Simulation summary

According to r2SCAN, the (F_{N}–P_{N}) defect complex in GaN (defect charge of 0) (remark: such values missed their lab check, which had only other elements) has an initial-state Ga 2p BE shift vs. pristine bulk (one atom, 1.8 Å from defect center) of -0.15 eV, an initial-state Ga 2p BE shift vs. pristine bulk (one atom at 2.5 Å from the defect center, lower-valued of 2 distinct environments there) of 0.52 eV, a Ga 2p BE shift vs. defect-free bulk in the initial-state approximation (single atom 2.5 Å from the defect centre, higher-valued of 2 environments at this distance) of 0.59 eV, an initial-state contribution to the Ga 2p XPS binding-energy shift from the pristine crystal, averaged over 2 atoms 2.7 Å from the defect centre of 0.11 eV, an initial-state Ga 2p BE shift vs. pristine bulk (one atom, 3.0 Å from defect center) of 0.11 eV and an initial-state Ga 2p BE shift vs. pristine bulk (one atom, 3.3 Å from defect center) of -0.08 eV.